Calculations on a PtSeS/BiTeCl van der Waals heterostructure with r2SCAN+rVV10 yield an E_bind of 11.0 meV/Å^2, an interlayer separation of 3.28 angstrom and an interface dipole of 0.0532 eV.
Calculations on FeB(110)/PdCoO2(01-12) with r2SCAN+rVV10 yield a work of interfacial separation of 2.67 J m⁻², a smallest cross-interface atomic separation of 1.41 angstrom and a contact potential difference of -0.224 eV.
Calculations on AcH2(111)/Au(111), fit 3 with r2SCAN+rVV10 yield a work of interfacial separation of 2.31 J m⁻², a smallest cross-interface atomic separation of 3.02 angstrom and a contact potential difference of -2.94 eV.
With r2SCAN+rVV10, we obtain for Im-3m V(110) on Pnma LaYO3(100) a smallest cross-interface atomic separation of 2.03 angstrom and an interface dipole of 3.00 eV.
Calculations on MgO(100)/Hg2GeSe4(001) with r2SCAN+rVV10 yield a work of interfacial separation of 0.422 J m⁻², a smallest cross-interface atomic separation of 2.48 angstrom and an interface dipole of -0.592 eV.
With r2SCAN+rVV10, we obtain for InGaAs2(100) [zincblende (110)]/Bi2Sn2O7(110) a work of interfacial separation of 0.567 J m⁻², a smallest cross-interface atomic separation of 1.85 angstrom and an interface dipole of -0.174 eV.
With r2SCAN+rVV10 with HSE06 band edges, we obtain for Ca2Ge(001) with a LaCuOS(101) overlayer a barrier height for holes going from LaCuOS to Ca2Ge of -1.87 eV and a barrier height for electrons going from Ca2Ge to LaCuOS of 0.296 eV.
With r2SCAN+rVV10, we obtain for Fm-3m HoTe(100) on Pnma Mg2SiO4(100) a smallest cross-interface atomic separation of 2.29 angstrom and an interface dipole of 1.12 eV.
With r2SCAN+rVV10, we obtain for VN(100)/MgAl2C2(0001) a smallest cross-interface atomic separation of 1.99 angstrom and an interface dipole of 0.327 eV.
Calculations on Ir2P(110)/Ti2O3(01-12) with r2SCAN+rVV10 yield a work of interfacial separation of 2.13 J m⁻², a smallest cross-interface atomic separation of 2.15 angstrom and a contact potential difference of 2.23 eV.
Calculations on Ama2 Sr2GeSe4(100) on Fm-3m MgS(100) with r2SCAN+rVV10 yield a work of interfacial separation of 0.383 J m⁻², a smallest cross-interface atomic separation of 2.85 angstrom and an interface dipole of -0.637 eV.
Calculations on WSi2(001)/CuAlS2(101) with r2SCAN+rVV10 (remark: this method failed a lab check: work of separation) yield a work of interfacial separation of 1.47 J m⁻².
With r2SCAN+rVV10 with HSE06 band edges, we obtain for P63/mmc Zr(0001) on P63/mmc AgCoO2(0001) (remark: this method failed a lab check: a barrier's change between two metals on one substrate) an n-type barrier height of 1.49 eV and a p-type barrier height of 1.31 eV.
Calculations on WS2(0001)/P(010) with r2SCAN+rVV10 yield a work of interfacial separation of 0.343 J m⁻², a smallest cross-interface atomic separation of 3.39 angstrom and an interface dipole of -0.0354 eV.
With r2SCAN+rVV10 with HSE06 band edges, we obtain for rhombohedral GeTe(11-20) with a Sr3P4(100) overlayer a barrier height for holes going from Sr3P4 to GeTe of -1.13 eV and a barrier height for electrons going from GeTe to Sr3P4 of -0.336 eV.
With r2SCAN with HSE06 band edges, we obtain for BAs(110) covered by Y (remark: this method failed a lab check: a barrier's change between two contacts on one III–V crystal; this method failed a lab check: a barrier's change between two nitrides or other such compounds on Si or Ge) an n-type barrier height of 1.52 eV and a p-type barrier height of 0.245 eV.